Hf4Fe4Ir2Rh2Al3In in Fmm2 by rev-vdW-DF2 (remark: doubtful: it includes the strain energy of another functional's geometry) → energy of mixing from Hf2Fe2IrRhAl2 and Hf2Fe2IrRhIn2 in the P-4m2 structure 4.480 meV/atom